First-principles data

monoclinic ordered Ga0.2Al0.8As in Cm; PBEsol; mass per unit volume: 4.007 g/cc; average nearest-neighbor distance: 2.458 Å; unit-cell edge length a: 13.32 Å; b-axis lattice constant: 4.017 Å; length of lattice vector c: 9.833 Å; conventional unit cell angle β: 119.5 deg
rhombohedral ordered Mg0.75Zn0.25Se0.25Te0.75 in R3m; AM05; hole conductivity effective mass (directional harmonic mean): 0.381 m₀
cubic Li-Ni-In compound Li2NiIn in F-43m, +2.4% biaxial strain in the (111) plane; PBEsol; unit-cell edge length a: 6.199 Å; mass per unit volume: 5.230 g/cc; average nearest-neighbor distance: 2.611 Å; minimum first-shell distance around Ni: 2.600 Å; longest Ni–X distance (X = first-shell neighbor): 2.712 Å; out-of-plane strain normal to (111): -0.980 %
rhombohedral iron cobalt cadmium silicide Fe2Co4CdSi in R-3m; PET-OMat-S (machine-learned potential); lowest optical-branch frequency at the BZ center (negative for an imaginary mode): 128.0 1/cm